Within rev-vdW-DF2, the surface step TiI4* + AlCl2* → AlCl2I* + TiI3* on the aluminum-terminated (110) face of Al3Ti is found to have a length of the breaking Ti-I bond in the transition state of 3.02 Å, an I–Al distance in the transition state, forming bond of 2.95 Å, a transition-state imaginary-mode wavenumber with immobile slab atoms, sign dropped of 20 cm-1, a Bader charge on the adsorbate in the transition state (net) of -1.99 e and a ZPVE correction to the forward barrier height of -0.01 eV.
Within HSE06 at r2SCAN's lattice, a pair made of the H interstitial and a Sc-on-Hf substitution in ZrHfO4 (space group Pc) (polar orthorhombic phase, Hf and Zr in alternate (001) planes, charge +1, C1 symmetry, local vibrational mode: the 3rd highest of 3, a bend or wag of H across its bond to O) (remark: may lie within the host's longitudinal optical band) is found to have a harmonic wavenumber ν̃ of 834 cm-1.
the activated complex through which SiH3N(CH3)2 and AlI3 exchange ligands in the gas phase to form SiH2IN(CH3)2 and AlHI2 (on the singlet potential energy surface) was studied in ωB97X-D3(BJ), where its imaginary frequency ν‡ (absolute value) equals 143 cm-1, its bond length d_Si–Al of the additional bond between the two reacting species equals 2.98 Å, its order of the additional silicon-aluminum bond between the two reacting species from Mayer analysis equals 0.19 and its Hirshfeld charge of the first reactant fragment equals 0.11 e.
Within DD-PBE0 on HSE06 geometries, the W interstitial in diamond cubic Si (charge +1, spin 1/2, about C3v symmetry, nucleus: W with 10 Si at 2.43 to 2.79 Å, part of the defect and with the most spin) (remark: sensitive to the k-mesh) is found to have a net unpaired spin inside the atomic Voronoi polyhedron of 0.279 electrons.
the fourth transition state in the aqueous cleavage of the Si-N bond of Si(NH2)F2-NH2 (a cluster model of silicon nitride) by H3PO4 (3 further explicit waters, etchant at 1 mol/L, associative path; at this point: Si-O forms) was studied in B3LYP-D4/C-PCM, where its Si-N bond distance (bond to the leaving group) equals 1.891 Å, its imaginary frequency (absolute value) equals 92 cm-1, its interatomic distance r(Si-O) for the developing bond equals 2.866 Å and its entering group–reaction centre–leaving group angle equals 91 deg.
Within transition-state theory on RPBE//r2SCAN+rVV10, the reaction SiH4(g) → SiH3* + H* (dissociative adsorption) at the two atoms of one dimer (bare Ge and bare Ge) on otherwise Cl-covered Ge(001)-2×1 (2.56 nm² cell) (remark: r2SCAN+rVV10 missed its lab check on barriers) is found to have a decadic logarithm of the rate per available site in 1/s, from the gas phase over the barrier, at 1 Torr and 300 °C of -3.0, a decadic logarithm of the rate per available site in 1/s, from the gas phase over the barrier, at 1 Torr and 400 °C of -2.0 and a decadic logarithm of the rate per available site in 1/s, from the gas phase over the barrier, at 1 Torr and 500 °C of -1.3.
An O atom (bonded to 1 In, 1 Ga and 1 Zn at 1.84 to 2.06 Å) in amorphous phase of In-Ga-Zn-O with 2:2:1 cation stoichiometry (melt-quench model no. 6, without defects) was studied in LAK on r2SCAN geometries (remark: such values missed their lab check; a learned potential made the glass), where its electric quadrupole coupling constant C_Q of the O-17 nucleus equals 4.28 MHz.
A Ga atom (in C4H10Ga; bonded to 2 C, and to O of the surface) of reacted GaEt3 (split into C4H10Ga (on O) and C2H5 (on Si)) on dehydrated amorphous SiO2 surface exposing strained silicon atoms and bearing 1.4 free OH groups per square nanometer (at a coverage of 0.69/nm²) was studied in r2SCAN ΔSCF on r2SCAN+rVV10 geometries (remark: not checked against measurements; one small patch, and a learned potential made the glass; the surface is metastable, as it has a lower form; other products may be lower), where its core-level Ga 2p3/2 binding-energy shift (relative to Ga bonded to 3 C in gaseous GaEt3) equals 0.49 eV, its initial-state part of the Ga 2p3/2 shift (relative to Ga bonded to 3 C in gaseous GaEt3) equals 0.91 eV and its final-state (screening) part of the Ga 2p3/2 shift (relative to Ga bonded to 3 C in gaseous GaEt3) equals -0.42 eV.
A freestanding 0.44 nm (100) film of CoSi (space group P213) (8 atomic layers, both surfaces Co/Si-terminated and cut 0.87 Å above the next Co/Si plane, T = 300 K, transport along the higher-conductivity in-plane <100> direction) was studied in PBEsol + non-self-consistent spin-orbit coupling on rescaled r2SCAN geometries (remark: not checked against measurements; the relaxation wasn't fully converged; functionals differ widely on its moments), where its ballistic conductance per unit width equals 2.04 G₀/nm, its Sharvin conductance per unit area equals 0.361 ×10¹⁵ S/m², its ballistic conductance per unit area normalised by its bulk value equals 4.85 and its σ/σ_bulk (same constant τ) equals 5.49.
Within HSE06 + transition-state theory with r2SCAN prefactors, interstitial H in amorphous In-Ga-Zn oxide (In:Ga:Zn = 3:1:1) (168-atom sample no. 2) (remark: a learned potential made the glass; the activation energy is too high, to judge by measurements; the highest saddle's energy is only estimated) is found to have a lg(D / cm² s⁻¹) at 100 °C for q = +1 of -18.6, a lg(D / cm² s⁻¹) at 200 °C for q = +1 of -14.8, a lg(D / cm² s⁻¹) at 300 °C for q = +1 of -12.4 and a lg(D / cm² s⁻¹) at 400 °C for q = +1 of -10.8.
Within r2SCAN+rVV10, carbon-doped HfO2 in the polar Pca2_1 phase, C on 3.12% of cation sites (zero external stress, one Hf31CO64 SQS supercell, one domain, index 1 for the long axis and 3 for the polar axis, pointing along P relative to fluorite) (remark: not checked against measurements) is found to have a piezoelectric tensor component e33 of -1.07 C/m2, a piezoelectric tensor component e31 of -1.41 C/m2, a piezoelectric tensor component e32 of -1.28 C/m2, a piezoelectric tensor component e15 of -0.22 C/m2 and a piezoelectric tensor component e24 of 0.53 C/m2.
Mg-Zr co-doped wurtzite Al0.75Sc0.25N with 2.08% Mg and 2.08% Zr on the cation sites (no applied stress, one SQS realization with cell contents Al34Sc12ZrMgN48) was studied in r2SCAN+rVV10, where its mean in-plane Born effective charge of Zr (plane normal to c) equals 4.01 e, its mean transverse (Born) effective charge Z*_T of Zr for displacement and polarization along c equals 4.37 e, its mean in-plane Born effective charge of N (plane normal to c) equals -2.72 e and its mean transverse (Born) effective charge Z*_T of N for displacement and polarization along c equals -2.88 e.
TiO2 (rutile phase, 8-f.u. supercell, 1 Ti replaced with Ge) (coherent (110) epilayer on IrO2, Cm symmetry, axes referred to the ideal rutile cell, a ≤ b, monodomain, constant-strain response at 0 K) was studied in DFT-PBEsol (remark: the same calculation in r2SCAN+rVV10 missed its lab check; for one orientation of the dopants; the cell is polar, so this may be a frozen ferroelectric's response; undoped rutile TiO2 comes out much too soft), where its orientationally averaged static dielectric constant equals 122, its static dielectric constant perpendicular to the film equals 110, its zero-frequency relative permittivity along a equals 110, its static κ along the b axis equals 110 and its zero-frequency relative permittivity for E ∥ c equals 145.
Mo(CO)6 adsorbed on a full inhibitor layer of benzotriazole (bound by benzotriazole + OH* → C6H4N3* + H2O; 3.6 per nm²), less one molecule per cell, on a-Al2O3 with a surface OH coverage of 7.2 per nm² (surface cell area 1.11 nm², p = 10 Pa) was studied in transition-state theory on rev-vdW-DF2//r2SCAN+rVV10 (remark: not checked against measurements; one patch of a glass that a learned potential made; the slab has a lower form; with estimated vibrations), where its log10 θ_eq of the intact molecule at 250 °C, neglecting reactions equals -8.3.
CH3N adsorbed on Si-terminated ZrSi2(021) (axes c < a < b) was studied in rev-vdW-DF2, where its closest N(ads)–Si(surf) contact equals 1.77 Å, its closest N(ads)–Zr(surf) contact equals 2.29 Å, its internal C-H bond length of the adsorbate equals 1.10 Å and its internal C-N bond length of the adsorbate equals 1.48 Å.
Within HSE06 ΔSCF on r2SCAN+rVV10 geometries, a C atom (in C8H20HfN2; bonded to 3 H and C; one of 4 alike) of the adsorbed product of the step O-H* + O-Hf(NEt2)3* → (O)2Hf(NEt2)2* + HNEt2 (earlier: Hf(NEt2)4 binds at O-H and loses NEt2 as HNEt2) on hydroxylated m-HfO2(-111) slab with 2.3 singly coordinated and 2.3 bridge-bonded OH groups per nm² of surface (at a coverage of 0.76/nm²) (remark: not checked against measurements; the product may have lower forms) is found to have a core-level C 1s binding-energy shift (relative to C bonded to 3 H and C in gaseous Hf(NEt2)4) of -0.18 eV.
the aqueous cleavage of the Si-Ge bond of SiH2(OH)-GeH3 (a cluster model of SiGe) by OH⁻ (3 further explicit waters, etchant at 1 mol/L, associative path) was studied in ωB97M-V/SMD//B3LYP-D4 (remark: this method missed its lab check; in ωB97M-V/SMD it lies below a neighboring minimum, so is no barrier from that side), where its Gibbs free energy change ΔG on going from the separated reactants to the second TS (Si–Ge scission) at 25 °C equals -0.8 kJ mol⁻¹.
Within LAK on r2SCAN geometries, an O atom (bonded to 1 In, 1 Ga and 1 Zn; 2.78 Å from the defect) at an O vacancy holding one H (charge +1; as H on metal; the missing O was bonded to 1 In, 1 Ga and 1 Zn; nearest metals Ga at 2.0 Å, Zn at 2.3 Å, In at 2.7 Å, Zn at 3.3 Å and Zn at 3.5 Å) in amorphous phase of In-Ga-Zn-O with 1:3:6 cation stoichiometry (remark: such values missed their lab check; a learned potential made the glass; includes a lasting rearrangement of the glass; the sign means little, as η is near 1) is found to have an electric quadrupole coupling constant C_Q of the O-17 nucleus of 3.65 MHz.
Within a mean-field microkinetic model on RPBE//rev-vdW-DF2 (worse than guessing on published processes), thermal ALD of molybdenum films on Mo(110) from MoO2Br2, with CO as the second reactant (doses: 10 Pa for 2 s then 100 Pa for 10 s, with 5 s purges) (remark: this model missed its lab check; saturation is unsure, as dense layers rebuild the surface; no growth of Mo; that may be false, as this functional puts deposition too far uphill; not yet steady) is found to have a net per-cycle Mo growth at 300 °C of 0.0068 atoms/nm².
Within DFT-PBEsol, Ge-doped anatase TiO2 (4 Ge replacing Ti per 8 f.u.) (single quasirandom P2221 supercell at zero stress, a ≤ b along the ideal anatase axes, single-domain state at 0 K with strain held fixed) (remark: the same calculation in r2SCAN+rVV10 missed its lab check) is found to have an orientationally averaged static dielectric constant of 20.9, a zero-frequency relative permittivity along a of 24.0, a static κ along the b axis of 24.0 and a zero-frequency relative permittivity for E ∥ c of 14.7.
zinc-blende Al0.67Sc0.33N doped with 18.8% Zn on the cation sublattice and compensated by 6.25% vacancies on the N sublattice (no applied stress, one SQS realization with cell contents Al23Sc16Zn9N45) was studied in r2SCAN+rVV10 (remark: not checked against measurements), where its lattice constant a equals 4.597 Å.
Within ωB97M-V/SMD//B3LYP-D4, the aqueous cleavage of the Ge-Si bond of Ge(OSiH3)(SiH3)2-SiH3 (a cluster model of SiGe under its native oxide) by HF (3 extra explicit H2O, [etchant] = 1 M, direct route, no adduct) (remark: this method missed its lab check; ωB97M-V's barriers for Ge and SiGe are far above those from measured etch rates) is found to have a contribution of the gas-phase electronic energy to Δ‡G at T = 25 °C of 137.0 kJ mol⁻¹, a continuum solvation contribution to the Gibbs energy of activation at 25 °C of -31.0 kJ mol⁻¹, a zero-point vibrational energy (ZPVE) contribution to the Gibbs energy of activation at 25 °C of -3.6 kJ mol⁻¹, a thermal enthalpy contribution to the Gibbs free energy of activation at 25 °C of 1.1 kJ mol⁻¹ and a ΔG‡ − ΔH‡ at 25 °C (entropic term, −TΔS‡) of 50.0 kJ mol⁻¹.
Within PBE0-D3(BJ), the gas-phase reaction Al(dmap)(CH3)2 → Al(CH3NCH2CH(CH3)O)(CH3)2 + CH3 (dmap: 1-dimethylamino-2-propoxide) (remark: not checked against measurements) is found to have a reaction enthalpy at 298 K of 311.1 kJ mol⁻¹ and a ΔS_rxn (298 K, 1 bar) of 192 J/(mol K).
An O atom (bonded to 3 In; 3.26 Å from the defect) at an O vacancy (charge 0; the missing O was bonded to 2 In, 1 Ga and 1 Zn; nearest metals In at 1.5 Å, In at 1.7 Å, Ga at 2.3 Å, Zn at 2.9 Å and Ga at 3.4 Å) in amorphous In-Ga-Zn oxide (In:Ga:Zn = 3:1:2) was studied in DFT (r2SCAN) (remark: not checked against measurements; a learned potential made the glass; includes a lasting rearrangement of the glass; with the core hole its sign may differ), where its ΔE_B(O 1s, initial state) with respect to the pristine-film O average equals -0.98 eV and its O 1s binding energy shift without final-state effects, relative to the same atom in the absence of the defect equals -0.11 eV.
the gas-phase reaction ScCp2(CF3) → ScCp2 + CF3 was studied in a collision-limit estimate on ωB97M-V//PBE0-D3(BJ) (remark: not checked against measurements), where its log10 k_∞ (s⁻¹), upper bound, 200 °C equals -17.0, its log10 k_∞ (s⁻¹), upper bound, 300 °C equals -10.8 and its log10 k_∞ (s⁻¹), upper bound, 400 °C equals -6.4.
Within HISS, a Si dangling bond (backed by two Si and one Ge) with added OH near the interface of HfO2/SiO2 on Si0.75Ge0.25(001) strained to Si (0.5 Å deep in Si0.75Ge0.25, from interface 1 at its top (001) face bordering SiO2) (remark: one site in one model; the site was built around H, so may be tight; a lower structure may be missing; not checked against measurements) is found to have an E_bind (>0 = bound) relative to free OH•, charge 0 before and after of 4.74 eV, a binding energy (positive if bound) relative to a free OH radical (Fermi level at the VBM of Si0.75Ge0.25) of 4.74 eV, a binding energy (positive if bound) relative to a free OH radical (Fermi level at mid-gap of Si0.75Ge0.25) of 4.74 eV and a binding energy (positive if bound) relative to a free OH radical (Fermi level at the CBM of Si0.75Ge0.25) of 4.46 eV.
Within HSE06 ΔSCF on r2SCAN geometries, a Ga atom (neighbours O at 1.81, 1.86, 1.89, 2.06 and 2.13 Å; nearest metal Ga at 2.78 Å; 2.4 Å from the defect) at interstitial H (charge +1; as a hydroxyl; nearest metals Ga at 2.4 Å, Ga at 2.4 Å, Ga at 2.9 Å, Ga at 3.1 Å and Ga at 3.7 Å) in amorphous GaZnO_x (Ga/Zn = 1/1) (remark: not checked against measurements; a learned potential made the glass; without the cell's charged background, about 0.2 eV higher per unit of positive charge) is found to have a gallium 2p core-level binding energy minus its mean value in the film without defects of 0.14 eV.
the fcc Ir Σ11[1-10](995)/(-3 -3 13) ATGB was studied in DFT (r2SCAN), where its radius of the largest empty sphere, measured to the nearest atom center equals 2.13 Å.
Within RPBE//PBE0-D3(BJ), the gas-phase reaction Al(CH3CH(CH3)O)(C2H5)2 → Al(CH3CH(CH3)O)(C2H5) + C2H5 (remark: not checked against measurements) is found to have a reaction enthalpy at 298 K of 267.7 kJ mol⁻¹.
the surface reaction CNH2_ads → NH2_ads + C_ads at the Ni/Si-terminated (111) surface of NiSi was studied in harmonic transition-state theory on RPBE//rev-vdW-DF2 (remark: the surface itself rearranges), where its log10 k_b (s⁻¹ per site, unit coverages) at 300 °C equals 0.1.
Within DFT (r2SCAN), zinc blende GaN with Ca on 16.7% of the cation sites and Ti on 16.7% of the cation sites (stress-free, one quasi-random Ga32Ca8Ti8N48 cell) (remark: not checked against measurements) is found to have a lattice constant a of 4.636 Å.
An O atom (bonded to 1 In, 1 Ga and 1 Zn; to 2 In, 1 Ga and 1 Zn without the defect; 2.99 Å from the defect) at an O vacancy (charge +2; the missing O was bonded to 2 Ga and 1 Zn; nearest metals Zn at 2.1 Å, Ga at 2.3 Å, Ga at 2.8 Å, Zn at 3.1 Å and In at 3.1 Å) in amorphous phase of In-Ga-Zn-O with 2:1:2 cation stoichiometry was studied in HSE06 on r2SCAN geometries (remark: such values missed their lab check; a learned potential made the glass), where its electric quadrupole coupling constant C_Q of the O-17 nucleus equals -3.77 MHz.